Simulation summary

Ca2Rh3Li [R-3m, No. 166]
functional: r²SCAN+D3(BJ)
density of states within about 0.2 eV of the Fermi level: 0.633 states/eV per atom
spin polarisation near the Fermi level: -52.93 %
largest spin moment on one atom: 0.373 μB

CuPt4 [I4/m]
functional: hybrid DFT (HSE06)
volume: 14.6 Å³ per atom

Na2HOCl [P21/m, No. 11]
functional: MN12-SX
computed band gap: 5.36 eV

SnGeSi [P-3m1], +4.5% biaxial strain in the (0001) plane
functional: HSEsol
computed band gap: 0.00 eV

Mn3GaN [Pm-3m, No. 221]
functional: MACE-MPA-0 (machine-learned potential)
remark: without LO-TO splitting
top optical phonon: 570 cm⁻¹

In6PAs3Sb2 [P3m1, No. 156]
functional: PET-OMat-S (machine-learned potential)
volume: 31.4 Å³ per atom

rock-salt GaP [Fm-3m]
functional: hybrid DFT (HSE06)
density of states within about 0.2 eV of the Fermi level: 0.431 states/eV per atom
mean Fermi velocity: 9.955 10⁵ m/s

Ta2PtGa3 [R-3m, No. 166], at the lattice parameters of Ta2PtCu3
functional: r²SCAN+SOC
density of states within about 0.2 eV of the Fermi level: 0.334 states/eV per atom

NaRbKAs [F-43m, No. 216]
functional: hybrid DFT (HSE06)
energy of formation: -0.19 eV per atom

MgVSi [P4/nmm], at 4 GPa
functional: hybrid DFT (HSE06)
density of states within about 0.2 eV of the Fermi level: 0.416 states/eV per atom

NbFePtPd [I-4m2, No. 119], at the lattice parameters of VFePtPd
functional: mBEEF
density of states within about 0.2 eV of the Fermi level: 0.585 states/eV per atom
mean Fermi velocity: 3.293 10⁵ m/s
spin polarisation near the Fermi level: -46.21 %
largest spin moment on one atom: 2.390 μB

Cs2TiBr5I [I4mm, No. 107], biaxially strained by -0.5% in the (110) plane
functional: r²SCAN+rVV10
volume: 34.6 Å³ per atom